Calculations on a parallel bilayer of BN midway between Ab Bc and Ab Ca stacking (sites lettered from the bottom, anions in capitals, in an applied vertical field D/ε0, positive upward, atoms held fixed) with rev-vdW-DF2 (remark: not checked against measurements) yield an energy relative to Ab Bc stacking at -2 V/nm of 3.37 meV per unit cell, an energy relative to Ab Bc stacking at -1 V/nm of 3.77 meV per unit cell, an energy relative to Ab Bc stacking at -0.4 V/nm of 4.01 meV per unit cell, an energy relative to Ab Bc stacking at 0 V/nm of 4.18 meV per unit cell, an energy relative to Ab Bc stacking at 0.4 V/nm of 4.34 meV per unit cell and an energy relative to Ab Bc stacking at 1 V/nm of 4.58 meV per unit cell.